brookite (titanium dioxide) by Buckingham (force field) => ΔE vs. anatase -41.81 meV per atom
fluorite-type SiO2 (Fm-3m) by DFT (r2SCAN) (remark: doubtful: it includes the strain energy of another functional's geometry) => ΔE vs. anatase 1098 meV per atom